Computed values

cesium iron fluoride Cs2FeF6 (P-3m1), AFM, alternating (10-10) planes by DFT-PBEsol → density ρ 4.527 g cm⁻³, avg. NN distance rNN 2.111 Å